We ran DFT (r2SCAN) on VTi2Mg [P4/mmm, tetragonal] and found that its resistivity times mean free path along worst axis is 35.4 ×10⁻¹⁶ Ω m² and its spin polarisation of current is -51 %.
When ordered Sr0.5Ca0.5Al2 [F-43m, cubic] is calculated with DFT (r2SCAN), the electrons per atom (filled shells, Al 3p) is 2.5 and the band centre from the Fermi level (filled shells, Al 3p) is -2.61 eV.
When C10H14O5 [P-1] is calculated with r2SCAN with spin–orbit coupling, the valence spin splitting is 0.00 meV, the valence spin splitting coefficient α is 0.00 eV Å, the conduction spin splitting is 0.00 meV and the conduction spin splitting coefficient α is 0.00 eV Å.
When Zn3Pt4ScSr2 [P-4m2, tetragonal] is calculated with DFT (r2SCAN), the field gradient Vzz (Sr) is 0.75 ×10²¹ V/m², the field gradient's asymmetry (Sr) is 0.89, the quadrupole coupling size (Sr) is 5.55 MHz, the highest NQR line (Sr) is 0.864 MHz, the field gradient Vzz (Sc) is 1.86 ×10²¹ V/m² and the field gradient's asymmetry (Sc) is 0.00.